Within MACE-MPA-0 (machine-learned potential), Si substituting for Al (site 5 of 6) in Al3N2P (Cm) (1 in 36) is found to have a substitution energy E_sub of 0.62 eV.

The Se_B defect in AlB2-type ScB2 (1 out of 16) was studied in r²SCAN, where its substitution energy E_sub equals 1.88 eV.

Li substituting for Cu in LaYPdCu (F-43m) (1 in 8) was studied in MACE-MPA-0 (machine-learned potential), where its substitution energy E_sub equals 0.36 eV.

Within GGA-PBEsol, the Ta_Ti defect in Ir7Ti4Si6 (Im-3m) (1 out of 8) is found to have a substitution energy E_sub of 1.29 eV.

Within GGA-PBEsol, V substituting for Ag in Ag2CdGeS4 (Pmn21) (1 in 8) is found to have a substitution energy E_sub of 0.66 eV.

Within BLYP, the Sb_Ta defect in CoTa2 (I4/mcm) (1 out of 16) (remark: doubtful: it includes the strain energy of another functional's geometry) is found to have a substitution energy E_sub of 1.36 eV.

Cu substituting for Ni (site 3 of 3) in Ca2IrNi4Sb3 (C222) (1 in 12) was studied in r²SCAN+rVV10, where its substitution energy E_sub equals 0.22 eV.

Within HSE, the In_P defect in CuPN2 (I-42d) (1 out of 8) (remark: doubtful: it includes the strain energy of another functional's geometry) is found to have a substitution energy E_sub of 5.16 eV.

The Mg_Zn defect in wolframite-type MoZnO4 (1 out of 8) was studied in r²SCAN, where its substitution energy E_sub equals -3.03 eV.

The Cd_Ag defect in B11 AgTi (1 out of 16) was studied in r²SCAN, where its substitution energy E_sub equals -0.09 eV.

The Sn_Nb defect in Heusler AlCo2Nb (Fm-3m) (1 out of 8) was studied in GGA-PBEsol, where its substitution energy E_sub equals 0.84 eV.

The Al_Zn defect in ReZnF6 (R-3) (1 out of 4) was studied in MACE-MPA-0 (machine-learned potential), where its substitution energy E_sub equals -2.95 eV.

The Pt_Rh defect (12-fold site) in Rh3YP (I4mm) (1 out of 15) was studied in HSE, where its substitution energy E_sub equals -0.35 eV.

The Bi_Se defect (site 2 of 2) in ordered In0.5Al0.5Se (Cc) (1 out of 16) was studied in PET-MAD-S 1.6 (machine-learned potential), where its substitution energy E_sub equals 2.41 eV.

Within HSE, Se substituting for O in Sc3IrO (Cmcm) (1 in 6) is found to have a substitution energy E_sub of 4.24 eV.

The Se_S defect in a sheet of NbS2H (1 out of 18) was studied in GGA-PBEsol, where its substitution energy E_sub equals 0.26 eV.